Simulation summary

MgCaSi₂N₄ (I4̄) by B3PW91 => calculated band-gap energy 5.44 eV